Task: estimate the r2SCAN meta-GGA result for cobalt impurity atoms dissolved in Ni2Al3 (space group P-3m1) (rich limits set by the pure elements or spontaneous vacancies, ignoring other compounds) (remark: this method missed its lab check; this route is in doubt).
Answer: activation energy for Al-vacancy-mediated diffusion at equilibrium under Ni-rich conditions, referenced to the most stable site 3.30 eV and activation energy for Al-vacancy-mediated diffusion at equilibrium under Al-rich conditions, referenced to the most stable site 7.03 eV

Task: estimate the optB86b-vdW on r2SCAN geometries result for rhenium impurity atoms dissolved in PtAl2 (space group Fm-3m) (rich limits set by the pure elements or spontaneous vacancies, ignoring other compounds) (remark: the same calculation in r2SCAN missed its lab check; this route is in doubt).
Answer: activation energy for Al-vacancy-mediated diffusion at equilibrium under Pt-rich conditions, referenced to the most stable site 2.65 eV and activation energy for Al-vacancy-mediated diffusion at equilibrium under Al-rich conditions, referenced to the most stable site 6.08 eV

Q: What does optB86b-vdW on r2SCAN geometries give for dissolved Fe in RhAl (space group Pm-3m) (rich limits set by the pure elements or spontaneous vacancies, ignoring other compounds) (remark: the same calculation in r2SCAN missed its lab check)?
A: The activation energy for Al-vacancy-mediated diffusion at equilibrium under Rh-rich conditions, referenced to the most stable site is 2.57 eV and the activation energy for Al-vacancy-mediated diffusion at equilibrium under Al-rich conditions, referenced to the most stable site is 6.56 eV.

Q: What does PBEsol on r2SCAN geometries give for iridium impurity atoms dissolved in RuAl (space group Pm-3m) (rich limits set by the pure elements or spontaneous vacancies, ignoring other compounds) (remark: the same calculation in r2SCAN missed its lab check; this route is in doubt)?
A: The activation energy for Al-vacancy-mediated diffusion at equilibrium under Ru-rich conditions, referenced to the most stable site is 7.31 eV and the activation energy for Al-vacancy-mediated diffusion at equilibrium under Al-rich conditions, referenced to the most stable site is 11.07 eV.